formula  case  theory  strain-induced change in total energy [meV atom⁻¹]  uniaxial stress (tension positive) [GPa]
La$_2$Ti$_2$O$_7$ pyrochlore  under uniaxial strain of +3% in the [110] direction, other dimensions fixed  PET-OMAD-S (machine-learned potential)  6.219  4.438